First-principles data

single Fe adatom on the Pd(111) surface by PBEsol (remark: the same calculation in r2SCAN+rVV10 missed its lab check on metal adatoms) => adatom adsorption energy E_ads (gas-phase atom as zero, negative if bound) -4.646 eV
a single Ni adatom on 4H-SiC(0001), with one H on each top Si atom by HSE06+D3(BJ)//r2SCAN+rVV10 (remark: the same calculation in r2SCAN+rVV10 missed its lab check on metal adatoms) => adatom adsorption energy E_ads (gas-phase atom as zero, negative if bound) -2.191 eV